Computed values

r2SCAN+rVV10 gives ilmenite-type calcium stannate (01-12) with an indium arsenide (110) overlayer an ideal work of separation (W<sub>sep</sub>) of 0.665 J m⁻², a minimum interfacial distance of 2.19 angstrom and an interface dipole of 0.897 eV.
r2SCAN+rVV10 gives tetragonal zirconia (001) with a diiridium phosphide (100) overlayer a minimum interfacial distance of 2.03 angstrom and an interface dipole of 0.173 eV.